{"compound": "La2Si2O7 in non-crystalline form", "system": "reaction Si-O + H2O → Si-OH + H-O of one molecule with one Si-O bond, at one 1.64 Å bond picked as typical, with the attacked Si bonded to 4 O, and the leaving O to 1 Si and 2 La at angles of 95° and 118° to the bond, with the molecule beside it, before it reacts", "method": "r²SCAN+rVV10", "remark": "a learned potential made the glass; other bonds change too", "distance between the attacked Si and the leaving O [angstrom]": 1.64, "Si(attacked)–O(molecule) distance [angstrom]": 3.11, "separation of the migrating hydrogen from the molecule-derived oxygen [angstrom]": 1.01, "separation between the departing oxygen and the hydrogen being transferred [angstrom]": 2.87}
{"compound": "GaBr3 adsorbed on hydroxylated α-Al2O3(0001), with 15.3 bridging OH per nm²", "system": "coverage 0.73 per nm², intact", "method": "r²SCAN+rVV10", "surface deformation energy [eV]": 0.80, "distortion energy of the adsorbate, E_dist,ads [eV]": 0.85, "interaction energy of adsorbate and substrate frozen in their adsorbed geometries [eV]": -3.64, "nonlocal dispersion contribution to the adsorption energy [eV]": -0.45, "ΔZPE of adsorption [eV]": 0.02, "top harmonic vibrational wavenumber of the adsorbate [cm-1]": 288}
{"compound": "InGaZnO4 (amorphous, low density, 5.24 g/cm³)", "system": "In atom (bonded to 5 O; 3.97 Å from the defect) at an O vacancy holding one H (charge -1; as H on metal; the missing O was bonded to 2 In and 2 Zn; nearest metals Zn at 2.1 Å, In at 2.2 Å, In at 2.3 Å, Zn at 2.3 Å and Ga at 3.4 Å)", "method": "LAK on r²SCAN geometries", "remark": "such values missed their lab check, which had only other elements; a learned potential made the glass; it may ionize in a larger cell; metals trap two of the electrons, and in HSE06 such forms are almost never as stable as charge +1", "nuclear quadrupole interaction constant C_Q(¹¹⁵In) [MHz]": -260}
{"compound": "AbA-BcB-AbA-stacked 3-layer MoSe2", "system": "registry given bottom first, anions in caps", "method": "HSE06 on r²SCAN+rVV10 geometries", "remark": "not checked against measurements", "wavefunction weight on layer 2 from the bottom at the conduction band edge E_c [%]": 43, "wavefunction weight on layer 3 from the bottom at the conduction band edge E_c [%]": 28}
{"compound": "elemental tantalum", "space_group": "No. 229", "system": "free-standing [100] NW (diameter 0.46 nm), periodic cell containing 3 atoms", "method": "r²SCAN", "remark": "magnetic here, unlike the bulk, perhaps spuriously; functionals differ widely on its moments; another spin state competes", "N(E_F) [states/(eV atom)]": 0.865}
{"compound": "gas-phase ligand exchange Rh(acac)(cod) + BH3 → RhH(cod) + BH2OC(CH3)(CHC(CH3)(O))", "system": "acac: acetylacetonate, cod: 1,5-cyclooctadiene", "method": "transition-state theory with Eckart tunneling on ωB97M-V//ωB97X-D3(BJ)", "remark": "not checked against measurements; a lower saddle may exist; overstated, as the saddle lies below the reactants", "log10 k_HPL at 100 °C (k in cm³/molecule/s)": -13.8, "log10 k_HPL at 200 °C (k in cm³/molecule/s)": -13.7, "log10 k_HPL at 300 °C (k in cm³/molecule/s)": -13.7, "log10 k_HPL at 400 °C (k in cm³/molecule/s)": -13.6}
{"compound": "amorphous indium gallium zinc oxide with an atomic ratio of In:Ga:Zn = 2:1:1", "system": "O atom (neighbours In at 2.05 Å (which has 5 O), In at 2.09 Å (6 O), In at 2.29 Å (4 O); 2.26 Å from the defect) at an O vacancy holding one H (charge -1; as H on metal; the missing O was bonded to 3 In and 1 Zn; nearest metals Ga at 1.6 Å, In at 1.7 Å, In at 2.4 Å, Zn at 3.0 Å and In at 3.6 Å)", "method": "r²SCAN", "remark": "such values missed their lab check; a learned potential made the glass; metals trap two of the electrons, and in HSE06 such forms are almost never as stable as charge +1", "¹⁷O quadrupole coupling C_Q (eQV_zz/h) [MHz]": 5.58, "asymmetry parameter η of the electric field gradient tensor": 0.60}
{"compound": "the gas-phase reaction AlCl3(NCMe) → AlCl3 + MeCN", "system": "NCMe: acetonitrile", "method": "CCSD(T)//PBE0-D3(BJ)", "reaction enthalpy for bond cleavage at 298 K [kJ mol⁻¹]": 115.8}
{"compound": "180° polarization domain wall on (11-20) in wurtzite-structure Al0.917Gd0.083N", "system": "armchair-type inversion domain boundary, one disorder realization with 240 sites", "method": "HSE06 on r²SCAN+rVV10 geometries", "remark": "not checked against measurements", "domain wall energy density [mJ/m²]": 235, "average barrier to domain-wall displacement by one step with the wall constrained to stay planar [mJ/m²]": 273}
{"compound": "oxygen vacancy near the a-Al2O3/a-InGa3Zn2O8 interface", "system": "1.1 Å into the amorphous InGa3Zn2O8 from interface 1, total charge +1, reaction: H in the O vacancy → the vacancy + H on a nearby anion", "method": "HISS + transition-state theory with a kT/h prefactor", "remark": "one path at one site in one model; not checked against measurements", "log10 k_f (k_f in s⁻¹, ZPE-corrected) at 125 °C": -5.5, "log10 k_f (k_f in s⁻¹, ZPE-corrected) at 400 °C": 2.3, "log10 of the ZPE-corrected reverse rate constant in s⁻¹ at 125 °C": 5.4, "log10 of the ZPE-corrected reverse rate constant in s⁻¹ at 400 °C": 8.7}
{"compound": "gas-phase reaction GaMe3 + H2S → GaMe2(SH) + CH4", "method": "transition-state theory on ωB97M(2)//PBE0-D3(BJ)", "remark": "not checked against measurements; the barrier from the reactants' complex may be much higher", "log10 of the pseudo-first-order rate constant in s⁻¹ at 100 Pa of co-reactant and 200 °C": -3.6, "log10 of the pseudo-first-order rate constant in s⁻¹ at 100 Pa of co-reactant and 300 °C": -2.4, "log10 of the pseudo-first-order rate constant in s⁻¹ at 100 Pa of co-reactant and 400 °C": -1.6}
{"compound": "OH-terminated amorphous SiO2 (4.1 OH nm⁻²)", "system": "reaction O-H* + butanal → O-(butanal·H)*, in-plane cell area 1.45 nm²", "method": "r²SCAN+rVV10", "remark": "one patch of a glass that a learned potential made; the slab has a lower form", "interatomic distance across the newly formed H–O bond in the relaxed product [angstrom]": 0.97, "interatomic distance across the newly formed C–O bond in the relaxed product [angstrom]": 1.50}